Computed values

formula & space group & case & functional & remark & result \\
\hline
wurtzite GaN & - & $\mathrm{Br_{i}}$ migration, singly positive & DFT (r2SCAN) & In r2SCAN a form with the displaced host atom further from the guest, or the host further rearranged, lies up to 0.2 eV below the lowest compact form; this method missed its lab check & (0 0 1) in-plane migration barrier 1.14 eV \\
BaCuScS$_3$ & Cmcm, #63 & $\mathrm{Cu_{i}}$ migration, ion charge: 1, path: the easiest & r2SCAN on a learned potential's paths & - & migration energy 0.41 eV \\
HfO2 & P21/c & B migration by the interstitial mechanism, monoclinic, charge +3 & hybrid DFT (HSE06) & - & migration energy along [0 0 1] 0.70 eV \\
zircon-type HfSiO$_4$ & - & $\mathrm{Cu_{i}}$ migration, singly positive & RPA+ on HSE06's orbitals & this method missed its lab check & migration energy along the [0 0 1] direction 0.05 eV \\
BN & - & S migration by the interstitial mechanism, zinc-blende, charge 0 & CCSD(T) embedded in RPA+ & this method missed its lab check & migration energy E$_m$ for 3D transport 4.74 eV \\
ordered zinc blende SiGe & - & $\mathrm{La_{i}}$ migration, triply positive & DFT (r2SCAN) & In r2SCAN, at the highest saddle, a mostly empty level lies below the host's valence edge, so the defect may not quite hold this charge there; At the highest saddle the closed shell isn't the lowest electronic state & migration energy E$_m$ for 3D transport 1.17 eV \\
α-quartz GeO$_2$ & - & $\mathrm{Zr_{i}}$ migration, net charge +4 & DFT (r2SCAN) & - & migration energy along [0 0 1] 1.06 eV; upper limit of the migration energy for three-dimensional diffusion 1.49 eV \\
SnGe$_3$ & P$\bar{4}$m2, #115 & germanium vacancy diffusion, path: the easiest & r2SCAN on a learned potential's paths & - & migration energy 0.71 eV \\